When HfO₂:(Y,V) in the polar Pca2₁ phase, on 9.38% and 9.38% of cation sites respectively (stress-free, one quasi-random Hf26Y3V3O64 cell, lowest unconstrained path found for polarization reversal in 32 formula units) is calculated with HSE06 on r2SCAN+rVV10 geometries, the calculated energy gap (at the transition state) is 3.52 eV.
When O in an interstitial position (Oᵢ) in W₂C (ditungsten carbide) (P-31m, No. 162) (most stable site, O next to 4 W and 3 C, O taken from O2 gas) is calculated with r²SCAN (remark: not checked against measurements), the dissolution energy neglecting zero-point vibrations is -0.50 eV and the solution energy E_sol including zero-point energy is -0.44 eV.
When the intermediate in the aqueous cleavage of the Si-C bond of SiF3-CH2SiH3 (a cluster model of SiC or SiCO) by HF with H3O⁺ (3 further explicit waters, etchant at 1 mol/L, its parts already together, associative path; at this point: adduct) is calculated with B3LYP-D4/C-PCM, the d(Si–C) for the bond to the leaving group is 1.849 angstrom.
When a defect pair of a C dopant on a N site and a N vacancy defect (C_N–Vac_N) in w-aluminum nitride (charge +1, Cs symmetry, atom: the defect's C, with 4 Al as neighbours) is calculated with r²SCAN, the highest single-atom vibrational wavenumber with all other atoms frozen is 824 cm⁻¹, the Einstein-oscillator wavenumber ν̃_E for one atom vibrating along its second-stiffest axis in an otherwise rigid lattice is 770 cm⁻¹ and the lowest principal Einstein frequency of the atom with the rest of the lattice held fixed is 597 cm⁻¹.
We ran HSE06 ΔSCF on r2SCAN geometries on a Zn atom (neighbours O at 1.95, 2.02 and 2.05 Å; H at 1.62 Å; nearest metal Zn at 3.09 Å; 1.62 Å from the defect) at two interstitial H from a split H2 (charge 0; as one H on metal and a hydroxyl; the metals nearest to either H are Zn at 1.6 Å, Zn at 2.4 Å, Zn at 2.5 Å, In at 2.6 Å and In at 2.7 Å) in amorphous In-Zn-O with In:Zn = 1:5 (remark: not checked against measurements; a learned potential made the glass; includes a lasting rearrangement of the glass) and found that its ΔBE(Zn 2p) relative to the Zn mean in the defect-free film is 0.12 eV.
When N on O's site with added H near the interface of amorphous Al2O3 on β-Ga2O3(-201) (5.9 Å into the β-Ga2O3 from interface 1) is calculated with TASK (remark: one site in one model; shallow levels aren't counted; its depth differs with its charge), the lowest-formation-energy charge state, EF at VBM of β-Ga₂O₃ is 1 e and the lowest-formation-energy charge state, EF at CBM of β-Ga₂O₃ is 0.00 e.
We ran transition-state theory on RPBE with PBEsol's prefactor on an adsorbed Au monomer at a type-B step (triangular microfacet) on Ti(0001) (remark: the same calculation in r2SCAN+rVV10 missed its lab check on barriers) and found that its single-path rate of adatom descent at the step via the hopping mechanism at 25 °C is 750 s⁻¹, its single-path rate of adatom descent at the step via the hopping mechanism at 100 °C is 55000 s⁻¹, its single-path rate of adatom descent at the step via the hopping mechanism at 250 °C is 7.5e+06 s⁻¹ and its single-path rate of adatom descent at the step via the hopping mechanism at 400 °C is 1.1e+08 s⁻¹.
We ran r2SCAN with semicore states on a Zn atom (bonded to 4 O at 1.95 to 1.99 Å) in amorphous Ga-Zn oxide (Ga:Zn = 1:5) (defect-free, quenched sample 3) (remark: such values missed their lab check; a learned potential made the glass) and found that its ⁶⁷Zn quadrupole coupling constant (C_Q) is 7.6 MHz.
When a surface O atom (bonded to H and 2 La, and to Al of the adsorbate; donating an H bond to O; 0.1 Å above the adsorbate-free surface's top heavy atom) beside the adsorbed product of the step O-AlMe(OiPr)* + H2O → O-Al(OH)(OiPr)* + CH4 (earlier: AlMe2(OiPr) monomer binds at O-H and loses Me as CH4) on hydroxylated hexagonal La₂O₃(0001) (10.0 OH/nm²) (coverage 0.83 per nm²) is calculated with r2SCAN on r2SCAN+rVV10 geometries (remark: one of several forms of this termination; the surface is metastable, as it has a lower form; the product may have lower forms; a little less sure, as it converged slowly), the Bader charge of O with the core hole (hole charge included) is -0.95 e.
We ran PBEsol on RuSi (ruthenium monosilicide) (Pm-3m, No. 221) (in uniaxial strain normal to (111), lateral lattice held) (remark: past the first instability in r2SCAN) and found that its true axial stress σt under 63% tensile strain is 35.4 GPa and its true axial stress σt under 66% tensile strain is 35.2 GPa.
When interstitial Li in zinc-blende InSb (F-43m) is calculated with HSE06 (remark: a lower state may be missing; this method missed its lab check), the highest stable defect charge state is 1 e and the minimum stable charge state is 0.00 e.
We ran ωB97M-V with measured sublimation enthalpies and rev-vdW-DF2's formation energy of the solid on the reaction Co(iPr-amd)2(g) + 2 SiH3CH3(g) → CoSi2(s) + 2 HiPr-amd(g) + C2H4(g) + 3 H2(g) (HiPr-amd: N,N'-diisopropylacetamidine, iPr-amd: N,N'-diisopropylacetamidinate) (remark: this method missed its lab check) and found that its heat of reaction at 298 K (ΔH) is -1.13 eV.